Q: What does r²SCAN+rVV10//rev-vdW-DF2 give for the reaction Ru(EtCp)* + O* → Ru(cyclo[C(CH2CH3)CCHCHCH])* + OH* on Ru(10-15) (remark: the same calculation in rev-vdW-DF2 missed its lab check; the barrier may be far too high, as the path may not begin at the reactant's lowest pose)?
A: The E_act vs. separately adsorbed reactants is 1.66 eV.

Q: What does optB88-vdW//rev-vdW-DF2 give for the reaction CH2C(O)CC(C)O* + O* → CHC(O)CC(C)O* + OH* on Mo(321) (remark: the same calculation in rev-vdW-DF2 missed its lab check)?
A: The E_act vs. separately adsorbed reactants is 1.20 eV.

Task: estimate the RPBE//rev-vdW-DF2 result for the reaction Rh(cod)(Cp)* + O* → Rh(cod)* + cyclo[CH(O)CHCHCHCH]* on Rh(111) (cod: 1,5-cyclooctadiene) (remark: only an estimate, as no saddle converged).
Answer: E_act vs. separately adsorbed reactants 0.72 eV